First-principles data

ε-titanium monoxide, (0001) in-plane biaxial strain of +1.5% by r2SCAN+rVV10 → average DOS within approximately ±0.2 eV of the Fermi level 0.117 states/eV per atom
B2 MnPd [Pm-3m] by PBEsol+SOC (remark: not the ground state) → average DOS within approximately ±0.2 eV of the Fermi level 0.580 states/eV per atom, largest single-site spin moment (m_max) 3.868 μB, maximum on-site orbital magnetic moment (absolute value) 0.028 μB [lab value: MnPd (CuAuI type, P4/mmm): ordered moment = 4.4 μB (for Mn, 298 K, neutron diffraction)]
VTiNbS6 [Cm], -0.75% uniaxial strain along [010] by r2SCAN+D3(BJ) → average DOS within approximately ±0.2 eV of the Fermi level 0.189 states/eV per atom, spin polarization near the Fermi level 57.21 %, largest single-site spin moment (m_max) 1.234 μB
Cs2Lu2Bi2S [I4/mmm] by BLYP → average DOS within approximately ±0.2 eV of the Fermi level 0.283 states/eV per atom
Ti2Rh4Ni2B [I4/mmm], +2% uniaxial strain along [110] by DFT-PBEsol → average DOS within approximately ±0.2 eV of the Fermi level 0.652 states/eV per atom, elastic strain energy 3.777 meV atom⁻¹, longitudinal stress in uniaxial tension (+) or compression (−) 4.851 GPa
SrMg2Ag2 [I4/mmm] by DFT-PBEsol → average DOS within approximately ±0.2 eV of the Fermi level 0.544 states/eV per atom
Co3Pt2Fe3 [R-3m] by hybrid DFT (HSE06) → average DOS within approximately ±0.2 eV of the Fermi level 0.367 states/eV per atom, spin polarization near the Fermi level -34.57 %, largest single-site spin moment (m_max) 3.446 μB
Ti3NbCu2 [P4/mmm] by hybrid DFT (HSE06) (remark: doubtful: the average over energy may be far from the value at the Fermi level itself, and can even change the other way) → average DOS within approximately ±0.2 eV of the Fermi level 0.783 states/eV per atom